Calculated properties

We ran PET-OMat-S (machine-learned potential) on Cu3Ag4AuAl in Cm and found that its Voigt–Reuss–Hill shear modulus is 25.42 GPa, its VRH Young's modulus is 70.70 GPa, its maximum phonon frequency at Γ (simulation cell) is 227.1 1/cm, its Ag$_{4}$Au$_{4}$Al–Cu$_{4}$Ag$_{4}$Al mixing energy (Cm endmembers as reference) is -4.182 meV atom⁻¹, its Poisson's ratio ν$_{H}$ in the Hill approximation is 0.390 and its polycrystalline longitudinal elastic wave velocity v$_{l}$ is 3.749 km/s.
We ran PET-OMat-S (machine-learned potential) on AlPt$_{4}$Sr$_{2}$Zn$_{3}$ in P-4m2 and found that its Voigt–Reuss–Hill shear modulus is 25.77 GPa, its VRH Young's modulus is 70.47 GPa, its second-order elastic constant C$_{11}$ is 120.0 GPa, its second-order elastic constant C$_{12}$ is 56.64 GPa, its second-order elastic constant C$_{13}$ is 80.72 GPa and its second-order elastic constant C$_{33}$ is 130.0 GPa.
We ran PET-OMat-S+D3(BJ) (machine-learned potential) on Al$_{2}$Ga$_{4}$S$_{3}$Te$_{3}$ in Cm and found that its Voigt–Reuss–Hill shear modulus is 17.09 GPa, its VRH Young's modulus is 42.16 GPa, its maximum phonon frequency at Γ (simulation cell) is 449.9 1/cm and its Poisson's ratio ν$_{H}$ in the Hill approximation is 0.234.
We ran PET-OMat-S (machine-learned potential) on Ga$_{6}$GeLa$_{3}$Si$_{5}$ in R3 and found that its Voigt–Reuss–Hill shear modulus is 35.61 GPa, its VRH Young's modulus is 89.50 GPa, its maximum phonon frequency at Γ (simulation cell) is 294.1 1/cm, its LaGa$_{2}$Ge$_{2}$–LaGa$_{2}$Si$_{2}$ mixing energy (P-3m1 endmembers as reference) is -0.407 meV atom⁻¹, its Poisson's ratio ν$_{H}$ in the Hill approximation is 0.257 and its polycrystalline longitudinal elastic wave velocity v$_{l}$ is 4.574 km/s.
When LaY4GaSe4 in Cm is calculated with PET-OMAD-S (machine-learned potential), the Voigt–Reuss–Hill shear modulus is 33.74 GPa, the VRH Young's modulus is 87.39 GPa, the maximum phonon frequency at Γ (simulation cell) is 212.9 1/cm, the La$_{5}$GaSe$_{4}$–Y$_{5}$GaSe$_{4}$ mixing energy (I4/m endmembers as reference) is 12.92 meV atom⁻¹, the Poisson's ratio ν$_{H}$ in the Hill approximation is 0.295 and the polycrystalline longitudinal elastic wave velocity v$_{l}$ is 4.402 km/s.
When AlCo$_{2}$CuPt$_{4}$ in Cm is calculated with EAM (force field), the Voigt–Reuss–Hill shear modulus is 61.81 GPa, the VRH Young's modulus is 169.2 GPa, the Poisson's ratio ν$_{H}$ in the Hill approximation is 0.369, the polycrystalline longitudinal elastic wave velocity v$_{l}$ is 4.414 km/s, the transverse sound velocity v$_{t}$ of the polycrystalline aggregate is 2.013 km/s and the θ$_{D}$ from the mean sound velocity is 284.0 K.
We ran SevenNet-0 (machine-learned potential) on AuCoS$_{2}$ in R-3m and found that its Voigt–Reuss–Hill shear modulus is 19.65 GPa, its VRH Young's modulus is 55.37 GPa, its second-order elastic constant C$_{11}$ is 113.4 GPa, its second-order elastic constant C$_{12}$ is 71.91 GPa, its second-order elastic constant C$_{13}$ is 94.19 GPa and its second-order elastic constant C$_{33}$ is 249.1 GPa.
When MgPb$_{3}$S$_{4}$ in R-3m is calculated with PET-MAD-S 1.6 (machine-learned potential), the Voigt–Reuss–Hill shear modulus is 29.22 GPa, the VRH Young's modulus is 75.44 GPa, the second-order elastic constant C$_{11}$ is 89.27 GPa, the second-order elastic constant C$_{12}$ is 40.18 GPa, the second-order elastic constant C$_{13}$ is 46.27 GPa and the second-order elastic constant C$_{33}$ is 99.71 GPa.
We ran PET-OMat-S (machine-learned potential) on MnFe2Pd4Ni5 in P4/mmm and found that its Voigt–Reuss–Hill shear modulus is 81.08 GPa, its VRH Young's modulus is 178.3 GPa, its second-order elastic constant C$_{11}$ is 146.2 GPa, its second-order elastic constant C$_{12}$ is 31.88 GPa, its second-order elastic constant C$_{13}$ is 45.80 GPa and its second-order elastic constant C$_{33}$ is 129.3 GPa.
We ran rigid-ion Morse (force field) on Ba5SrTiO8 in Immm and found that its Voigt–Reuss–Hill shear modulus is 35.15 GPa, its VRH Young's modulus is 88.58 GPa, its maximum phonon frequency at Γ (simulation cell) is 578.2 1/cm, its Poisson's ratio ν$_{H}$ in the Hill approximation is 0.260, its polycrystalline longitudinal elastic wave velocity v$_{l}$ is 4.534 km/s and its transverse sound velocity v$_{t}$ of the polycrystalline aggregate is 2.583 km/s.
We ran r2SCAN on CGe$_{4}$Si$_{2}$Sn in P1 and found that its Voigt–Reuss–Hill shear modulus is 64.91 GPa, its VRH Young's modulus is 157.0 GPa, its SnGe$_{5}$Si$_{2}$–SnC$_{5}$Si$_{2}$ mixing energy (I-4 endmembers as reference) is 71.64 meV atom⁻¹, its Poisson's ratio ν$_{H}$ in the Hill approximation is 0.209, its theoretical Vickers hardness (H$_{v}$, empirical model) is 9.801 GPa and its polycrystalline longitudinal elastic wave velocity v$_{l}$ is 5.950 km/s.
When CaHfO$_{8}$Sr$_{5}$ in Immm is calculated with PBEsol, the Voigt–Reuss–Hill shear modulus is 60.56 GPa, the VRH Young's modulus is 150.1 GPa, the maximum phonon frequency at Γ (simulation cell) is 580.5 1/cm, the Sr$_{6}$HfO$_{8}$–Ca$_{6}$HfO$_{8}$ mixing energy (Fm-3m endmembers as reference) is 12.22 meV atom⁻¹, the Poisson's ratio ν$_{H}$ in the Hill approximation is 0.239 and the polycrystalline longitudinal elastic wave velocity v$_{l}$ is 5.810 km/s.
We ran PET-OMat-S (machine-learned potential) on Ir$_{2}$Ta$_{3}$Zr$_{3}$ in R32 and found that its Voigt–Reuss–Hill shear modulus is 60.81 GPa, its VRH Young's modulus is 163.5 GPa, its maximum phonon frequency at Γ (simulation cell) is 265.6 1/cm, its Zr$_{3}$Ir–Ta$_{3}$Ir mixing energy (Pm-3n endmembers as reference) is 53.74 meV atom⁻¹, its Poisson's ratio ν$_{H}$ in the Hill approximation is 0.344 and its polycrystalline longitudinal elastic wave velocity v$_{l}$ is 4.363 km/s.
We ran MACE-MPA-0 (machine-learned potential) on Co$_{2}$NiPd$_{2}$ in I4mm and found that its Voigt–Reuss–Hill shear modulus is 75.21 GPa, its VRH Young's modulus is 198.5 GPa, its second-order elastic constant C$_{11}$ is 301.7 GPa, its second-order elastic constant C$_{12}$ is 86.69 GPa, its second-order elastic constant C$_{13}$ is 161.2 GPa and its second-order elastic constant C$_{33}$ is 230.2 GPa.
When La$_{2}$NiSb in Pnma is calculated with SevenNet-0 (machine-learned potential), the Voigt–Reuss–Hill shear modulus is 14.82 GPa, the VRH Young's modulus is 40.87 GPa, the Poisson's ratio ν$_{H}$ in the Hill approximation is 0.379, the polycrystalline longitudinal elastic wave velocity v$_{l}$ is 3.324 km/s, the transverse sound velocity v$_{t}$ of the polycrystalline aggregate is 1.468 km/s and the θ$_{D}$ from the mean sound velocity is 163.1 K.
We ran PET-OMat-S (machine-learned potential) on Cr$_{2}$HfN$_{4}$V in R3m and found that its Voigt–Reuss–Hill shear modulus is 96.43 GPa, its VRH Young's modulus is 249.6 GPa, its second-order elastic constant C$_{11}$ is 354.2 GPa, its second-order elastic constant C$_{12}$ is 141.2 GPa, its second-order elastic constant C$_{13}$ is 128.5 GPa and its second-order elastic constant C$_{33}$ is 317.0 GPa.